DFT results

Crystal  System  Theory  Remark  Apparent activation energy relative to the separated reactants [eV]  E_a from the adsorbed state [eV]  ΔE, separated reactants → adsorbed products [eV]  Reaction energy from the separated reactants to the separated products [eV]
OH-terminated amorphous SiO₂ (4.1 OH nm⁻²)  reaction O-H* + MoO2Cl2 → O-MoO2Cl* + HCl at a full inhibitor layer of methanesulfonic acid (bound by MeSO3H + OH* → CH3SO3* + H2O; 3.4 per nm²), less one molecule per cell,, 1.45 nm² cell  ωB97M-V//r2SCAN+rVV10  not checked against measurements; one patch of a glass that a learned potential made; the slab has a lower form  0.19  0.93  0.09  -0.15